First-principles data

Within r2SCAN, the C-H pair (C$_\text{O}$–H$_\text{i}$) in baddeleyite-type HfO$_{2}$ (on the O site with 3 Hf neighbours at a mean 2.08 Å, net spin 0 μB at charge +1 and 1 μB at charge 0) (remark: it has rearranged away from the named sites; a lower electronic state was found; one charge is never the lowest (negative U); the carrier changes its orbital on the way; one vibration describes it poorly; the host also self-traps holes; from an extrapolated curve; such barriers missed their lab check, and real ones can be far lower) is found to have an E$_{b}$ (Marcus), hole capture, q = 0 of 0.02 eV.